DFT results

formula & symmetry & theory & V/N [Å^3/atom] \\
\hline
cubic scandium tantalum nitride ScTa$_3$N$_4$ & Pm$\bar{3}$m & DFT (r2SCAN) & 10.7 \\